Within r²SCAN+rVV10, an orthorhombic AlInN₂(100) [wurtzite (11-20)]/cubic RbF(100) stack is found to have a W_sep of 1.08 J/m², a shortest film–substrate distance of 1.90 angstrom and an interfacial dipole of 5.63 eV. Within r²SCAN+rVV10, an α-CaF₂(111)/trigonal SnSe₂(0001) stack is found to have a W_sep of 0.305 J/m², a shortest film–substrate distance of 3.35 angstrom and an interfacial dipole of 0.233 eV. Within r²SCAN+rVV10, Pm-3m NbRh3(110) on P21/m ZrSe3(001) (remark: this method failed a lab check: work of separation) is found to have a W_sep of 2.33 J/m². Within r²SCAN+rVV10, a cubic BaF₂(111)/trigonal ZrSe₂(0001) stack is found to have a W_sep of 0.239 J/m², a shortest film–substrate distance of 3.01 angstrom and an interfacial dipole of -0.102 eV. Within r²SCAN+rVV10, a hexagonal HfB₂(0001)/cubic LaRu₂(111) stack is found to have a W_sep of 4.92 J/m², a shortest film–substrate distance of 2.26 angstrom and a work function difference (HfB₂ minus LaRu₂) of 3.43 eV. I4/m Nb21S8(110) on Im-3m Nb(110) was studied in r²SCAN+rVV10, where its W_sep equals 4.08 J/m², its shortest film–substrate distance equals 2.51 angstrom and its work function difference (Nb₂₁S₈ minus Nb) equals -1.08 eV. Within r²SCAN+rVV10, a tetragonal CdGeAs₂(110)/cubic CaO(100) stack is found to have a W_sep of 0.464 J/m², a shortest film–substrate distance of 1.91 angstrom and an interfacial dipole of 1.62 eV. a rhombohedral SnSb₂Te₄(0001)/trigonal La₂O₃(0001) stack was studied in r²SCAN+rVV10, where its W_sep equals 0.323 J/m², its shortest film–substrate distance equals 3.24 angstrom and its interfacial dipole equals 0.0679 eV. a cubic LaN(100)/tetragonal CuInS₂(110) stack was studied in r²SCAN+rVV10, where its W_sep equals 1.10 J/m², its shortest film–substrate distance equals 1.92 angstrom and its interfacial dipole equals -2.63 eV. an orthorhombic BiTi₈O₇(010)/hexagonal WC(10-11) stack was studied in r²SCAN+rVV10, where its W_sep equals 3.77 J/m², its shortest film–substrate distance equals 2.23 angstrom and its work function difference (BiTi₈O₇ minus WC) equals -1.11 eV. a rhombohedral Ge₄As₂Te₇(0001)/cubic PbS(100) stack, lattice match 2 was studied in r²SCAN+rVV10, where its W_sep equals 0.358 J/m², its shortest film–substrate distance equals 3.48 angstrom and its interfacial dipole equals 0.0396 eV. a two-layer CdPSe₃ slab was studied in r²SCAN+rVV10 (remark: this method failed a lab check: work of separation), where its work of separation W_sep equals 0.250 J/m².